Simulation summary

| compound | space group | method | remark | result |
|---|---|---|---|---|
| HfWSi (001) | Pnma, orthorhombic | r²SCAN | - | surface energy 2.7 J m-2 |
| Ti11B10 | Cmmm, orthorhombic | r²SCAN | the magnetic order is undecided | net magnetic moment μ 0.0 μB/atom |